Computed values

Ba2SeH2 in I4/mmm, no. 139, uniaxially strained by +1.6% along [100], zero transverse strain by PET-MAD-S 1.6 (machine-learned potential) => strain energy per atom 1.500 meV atom⁻¹, stress along the uniaxial loading direction (positive for tension) 1.242 GPa